First-principles data

When an O vacancy (charge 0; 5.2 Å into the amorphous HfO2 from the interface; nearest its centre are Hf at 2.0 Å, Hf at 2.1 Å and Hf at 2.2 Å) in a stack of amorphous HfO2/monolayer WS2 stack is calculated with PBEsol on HSE06+D3(BJ) geometries (remark: atoms' shifts narrowly missed their lab check; one small model of the interface), the initial-state O 1s binding-energy shift caused by the defect (one atom 2.6 Å from the defect's centre, the lower in value of 2 sorts there) is 0.09 eV, the initial-state O 1s binding-energy shift caused by the defect (one atom 2.6 Å from the defect's centre, the higher in value of 2 sorts there) is 0.15 eV, the initial-state O 1s binding-energy shift caused by the defect (one atom 2.7 Å from the defect's centre) is 0.06 eV, the initial-state O 1s binding-energy shift caused by the defect (one atom 2.8 Å from the defect's centre) is 0.07 eV, the initial-state O 1s binding-energy shift caused by the defect (one atom 3.2 Å from the defect's centre) is 0.01 eV and the initial-state O 1s binding-energy shift caused by the defect (one atom 3.3 Å from the defect's centre) is -0.08 eV.

When a regular Sn-Al bond with added H (charge +1; 0.3 Å into the SnO from the interface; nearest its centre are Al at 1.3 Å, O at 1.7 Å and H at 1.8 Å) in a stack of SnO(001) capped with amorphous Al2O3 is calculated with PBEsol on HSE06+D3(BJ) geometries (remark: atoms' shifts narrowly missed their lab check; one small model of the interface; the passivant doesn't stay bonded at the defect; the named bond stays whole, and another breaks), the initial-state O 1s binding-energy shift caused by the defect (one atom 4.6 Å from the defect's centre) is 0.40 eV.